Simulation summary

Within r2SCAN+rVV10, TaSn2Se6 (space group C2/m) is found to have an exfoliation energy per unit area of 17.1 meV Å⁻², an exfoliation energy per atom of 71 meV per atom, an interlayer binding energy for an energetically more favourable stacking of 18.1 meV Å⁻², a N(EF) of the monolayer of 0.18 per eV per atom and a work function W of the 2D sheet of 5.35 eV. Within r2SCAN+rVV10, a statistically disordered mixed crystal of In0.492Ga0.508P (space group F-43m) is found to have an alloy mixing energy E_mix of 21.8 meV per atom, a symmetric Margules parameter W of 0.174 eV per shared site, a D_calc of 4.51 g/cm³ and a (V − V_Vegard)/V_Vegard of -0.2 %. The (011) surface of CuHgSCl (space group Pmma) (ending in Cl over HgS2) was studied in r2SCAN+rVV10, where its vertical relaxation of surface chlorine (negative towards the centre of the slab) equals 0.11 angstrom. O vacancy in Na4PbO4 (space group P-1) (site 2i at 0.01 0.69 0.62, in the growth that favours it most) was studied in r2SCAN with HSE06 band edges (remark: further charges may be stable), where its midgap formation energy equals 0.24 eV. Within r²SCAN, Rb4B9S9 (space group P-1) is found to have a minimum B–B interatomic distance of 1.76 angstrom, a shortest B–S bond length of 1.76 angstrom and a shortest Rb–S bond length of 3.32 angstrom. Within r2SCAN+rVV10 with HSE06 band edges, the V_Br defect in cubic perovskite CsGeBr3 (remark: By its imaginary polar vibration the perfect crystal would distort at 0 K, and these numbers are for the undistorted form) is found to have a zero-phonon line for electron capture in charge state 0 of 0.60 eV, an E_rel (e⁻ capture at q = 0) of 0.91 eV, a ⟨ħω⟩ (e⁻ capture, initial q = 0) of 5 meV, a lower bound on the HR factor for electron capture at charge 0 of 191.5 and a classical electron capture barrier for charge state 0 of 0.03 eV. F on S's site in Ag2ZnSiS4 (space group Pc) (site 2a at 0.82 0.34 0.72) was studied in r2SCAN with HSE06 band edges, where its 0–0 transition energy for hole capture starting from charge state -1 equals 2.08 eV, its relaxation energy for hole capture in charge state -1 equals 1.05 eV, its peak photon energy emitted if hole capture by the -1 charge state is radiative equals 1.03 eV and its emission linewidth at 300 K for hole capture by the -1 charge state equals 0.56 eV. The V_As–V_Al center in zinc-blende AlAs (space group F-43m) was studied in HSE (remark: v_Al can rearrange into a lower defect), where its binding energy (positive = bound) for Fermi level in the middle of the gap equals 2.42 eV, its binding energy (positive = bound) for Fermi level at the conduction band minimum equals 0.85 eV and its binding energy (positive = bound) for neutral defects equals 3.05 eV. Zn2SrBa2Ge2 (space group R-3m) was studied in r2SCAN+rVV10, where its mean atomic volume equals 32 A^3/atom. The Se_Mo defect in MoWSe4 (space group Cmm2) was studied in r2SCAN+rVV10 with HSE06 band edges (remark: further charges may be stable), where its (0/−1) defect level above the top of the valence band equals 0.72 eV, its (0/−1) defect level below the bottom of the conduction band equals 0.78 eV, its (−1/−2) defect level above the top of the valence band equals 1.26 eV and its (−1/−2) defect level below the bottom of the conduction band equals 0.23 eV. Within r2SCAN with HSE06 band edges, the Al_Zr defect in cubic ZrOS (remark: further charges may be stable) is found to have a number of unpaired spins in charge state 0 of 1 and a number of unpaired spins in charge state -1 of 0.00. Within r²SCAN, a pair of C_Si and Si_C antisite defects in SiC (space group P6_3mc) (charge: 0) is found to have a swap energy ΔE_swap for two nearby atoms of 6.02 eV. Cu4Zr3Ge2(0001) surface (space group P-62m) (outermost layer Zr3Cu, subsurface Cu3Ge2) was studied in r²SCAN, where its workfunction equals 4.2 eV. The V_N defect in MgBa4Si2N6 (space group Fddd) (site 32h at 0.09 0.37 0.44) was studied in HSE (remark: further charges may be stable), where its (+3/+2) defect level above the top of the valence band equals 0.33 eV, its (+3/+2) defect level below the bottom of the conduction band equals 2.23 eV, its (+2/+1) defect level above the top of the valence band equals 0.83 eV and its (+2/+1) defect level below the bottom of the conduction band equals 1.72 eV. Cr4AlSe8(311) surface (space group F-43m) (outermost layer Se (out of 3 Se), subsurface Se, Al and 2 Cr) was studied in r²SCAN, where its workfunction equals 5.7 eV. The N_Te defect in CdAg2SiTeSe3 (space group Cm) (in the growth that favours it most) was studied in r2SCAN+rVV10 with HSE06 band edges, where its defect formation energy at the valence band maximum (q = 0) equals 3.35 eV and its defect formation energy at the valence band maximum (q = -1) equals 3.45 eV. Within r²SCAN, double perovskite BiNdSr2O6(11-3) surface (outermost layer 3 O, subsurface O) (remark: 4f levels left out) is found to have a calculated Eg,surf of 1.67 eV. Within r²SCAN, CuBiOTe(100) surface (space group P4/nmm) (outermost layer CuBiOTe, subsurface CuBiOTe) is found to have an isotropic surface stress f (tensile positive) of 0.1 N/m. The Ti_Nb defect in sulvanite NbCu3Te4 (space group P-43m) (in the growth that favours it most) was studied in r2SCAN+rVV10 with HSE06 band edges, where its defect formation energy at the valence band maximum (q = 0) equals 0.44 eV and its defect formation energy at the valence band maximum (q = -1) equals 0.52 eV. CuCsBr3(001) surface (space group C222_1) (outermost layer CsBr, subsurface Br, from the bulk band edges) was studied in r2SCAN+rVV10, where its ionization potential equals 5.5 eV. The Si_Hf–Al_Zr center in ZrHfO4 (space group Pc) (an ordered alloy) was studied in HSE (remark: the host may rearrange around Al_Zr–Si_Hf(+1)), where its net spin moment at charge +1 equals 2 μB. An isolated Bi solute atom in Ta5B6 (space group Cmmm) was studied in r²SCAN (remark: it replaces Ta), where its solution energy referenced to the solute chemical potential at saturation equals 6.92 eV and its misfit volume ΔV equals 8.4 Å³ per solute atom. Within r²SCAN, the V_Co⁰ defect in Ti2CoS4 (space group C2/m) (Co-rich) is found to have a formation energy of 0.2 eV. S on P's site in Li4SrP2 (space group R-3m) was studied in r2SCAN with HSE06 band edges, where its (+1/0) defect level above the top of the valence band equals 1.62 eV and its (+1/0) defect level below the bottom of the conduction band equals 0.03 eV. VAgRb2S4(011) surface (space group Fddd) (outermost layer Rb, subsurface S, from the bulk band edges) was studied in r2SCAN+rVV10, where its CBM depth below vacuum equals 2.6 eV. The V_F defect in GaHgTlF6 (space group P312) (in the growth that favours it most) was studied in r2SCAN with HSE06 band edges (remark: further charges may be stable), where its defect formation energy at the valence band maximum (q = +1) equals -0.72 eV. C migration by the vacancy mechanism in Al2O3 (corundum, on O's site, paired with a vacancy of O, charge -2) was studied in r²SCAN (remark: At the highest saddle the closed shell isn't the lowest electronic state; this method missed its lab check), where its 3D migration barrier equals 5.04 eV. Within r2SCAN+rVV10 with HSE06 band edges, the Tb_Sm defect in SmCsSiS4 (space group P2_12_12_1) (in the growth that favours it most) is found to have a midgap formation energy of -0.01 eV. Within r2SCAN with HSE06 band edges, F on O's site in β-Li3PO4 (space group Pmn21) (site 2a at 0 0.82 0.83) (remark: further charges may be stable) is found to have a 0–0 transition energy for hole capture starting from charge state -1 of 5.06 eV, a relaxation energy for hole capture in charge state -1 of 2.08 eV, a mean phonon energy Eph for capture of a hole by the -1 charge state of 75 meV, a classical NMP hole-capture barrier (initial charge state -1) of 1.06 eV, a peak photon energy emitted if hole capture by the -1 charge state is radiative of 2.97 eV and an emission linewidth at 300 K for hole capture by the -1 charge state of 0.98 eV. Within r²SCAN, GaSc3C(111) surface (space group Pm-3m) (outermost layer half a layer of C, subsurface Sc3Ga) is found to have a vertical relaxation of surface carbon (negative towards the centre of the slab) of -0.23 angstrom. A self-trapped electron in Ca4Ta2O9 (space group P21/c) was studied in r²SCAN, where its EST equals 0.35 eV, its energy level below the conduction band minimum equals 1.15 eV, its lattice deformation energy equals 0.80 eV and its hopping activation energy Ea equals 0.05 eV. The V_N⁰ defect in Ti4C3N (space group R-3m) (N-rich) was studied in r²SCAN, where its energy of formation with atoms fixed at their unrelaxed positions equals 3.34 eV and its variation of the total magnetic moment equals 0.0 μB.